formula, space group, method, result
Sn₃GeSe₄, Pm, r2SCAN+rVV10, density 5.86 g/cm³; energy above competing phases 15 meV/atom; cohesive energy 3.54 eV/atom
MoReB, Fmmm, r²SCAN, density 13.77 g/cm³; energy above competing phases 53 meV/atom; cohesive energy 6.76 eV/atom; states at Fermi level 0.56 per eV per atom
Ag₁₂Mo₄O₁₇, P2/m, r2SCAN+U, density 6.57 g/cm³; energy above competing phases 28 meV/atom
Co₃WN₄, I4̄2m, r²SCAN, density 7.70 g/cm³; energy above competing phases 69 meV/atom; cohesive energy 5.27 eV/atom